When an O atom (bonded to 2 In and 1 Ga; to 1 In and 1 Ga without the defect; 3.53 Å from the defect) at interstitial H (charge +1; as a hydroxyl; nearest metals Zn at 2.4 Å, In at 2.6 Å, In at 2.7 Å, Zn at 2.9 Å and Zn at 3.0 Å) in a-InGaZnO4 (cooling rate 3 K/ps) is calculated with r2SCAN (remark: not checked against measurements; a learned potential made the glass; without the cell's charged background, about 0.2 eV higher per unit of positive charge; with the core hole its sign may differ), the initial-state O 1s binding-energy shift (relative to its element's mean in the defect-free film) is -0.27 eV and the initial-state O 1s binding-energy shift (relative to the same atom without the defect) is 0.38 eV.